DFT-r2SCAN gives O on the C site neighboring H at an interstitial site in 4H-SiC (4H host, defect of charge -1 at the C site having 4 Si atoms 1.89 Å away) (remark: such values missed their lab check; the frozen core may make Si's shifts 10 to 20% too large) an initial-state chemical shift of the silicon 2p binding energy for one atom 1.3 Å from the centre of the defect, referenced to the perfect lattice of -0.01 eV, an initial-state chemical shift of the silicon 2p binding energy for one atom 1.8 Å from the centre of the defect, referenced to the perfect lattice of -0.44 eV, an initial-state chemical shift of the silicon 2p binding energy for one atom 2.5 Å from the centre of the defect, referenced to the perfect lattice of -0.10 eV, an initial-state chemical shift of the silicon 2p binding energy for one atom 2.6 Å from the centre of the defect, referenced to the perfect lattice of -0.53 eV, an initial-state chemical shift of the silicon 2p binding energy for one atom 2.7 Å from the centre of the defect, referenced to the perfect lattice of -0.42 eV and an initial-state chemical shift of the silicon 2p binding energy for one atom 3.0 Å from the centre of the defect, referenced to the perfect lattice of -0.40 eV.